DFT results

With rev-vdW-DF2, we obtain for F2 adsorbed on bare Ni(111) (coverage 1.20 per nm², reacted: split into 2 × F (on Ni), 1 F-F bond opened) (remark: the same calculation in r2SCAN+rVV10 missed its lab check) a reactive adsorption energy from the gas (negative if exothermic) of -5.81 eV.